First-principles data

1. an extra H atom in amorphous Pd78Cu6Si16, mean over cells, at the most stable site: r2SCAN (remark: a lowest site has an imaginary mode, so a lower one may exist; a learned potential made the glass) distance from H to the nearest host atom 1.81 Å, coordination number of H 4
2. an extra H atom in amorphous Mo2C, mean over cells, at the highest saddle of the easiest endless path: r2SCAN (remark: a learned potential made the glass) distance from H to the nearest host atom 1.76 Å, coordination number of H 3
3. an extra H atom in amorphous Ti42Si8N50, mean over cells, at the highest saddle of the easiest endless path: r2SCAN (remark: a learned potential made the glass) distance from H to the nearest host atom 1.53 Å, coordination number of H 3
4. an extra H atom in amorphous Ti60Ni40, mean over cells, at the highest saddle of the easiest endless path: r2SCAN (remark: a learned potential made the glass) distance from H to the nearest host atom 1.61 Å, coordination number of H 4.3